La2NiGa10 (I4/mmm) by DFT (r2SCAN) -> incompressibility 81 GPa
Sr2CaBN3 (P4/mmm) by DFT (r2SCAN) -> incompressibility 76 GPa
Fe2CoPt3 (Cmmm) by DFT (r2SCAN) -> incompressibility 219 GPa
Ru2MnGe (Fm-3m) by DFT (r2SCAN) -> incompressibility 237 GPa